First-principles data

Calculations on a sheet of molybdenum sulfide (MoS$_2$) (uniaxial strain of -0.8% in the sheet plane, transverse to the shortest primitive vector) with GGA-PBEsol yield an electron affinity of 4.07 eV.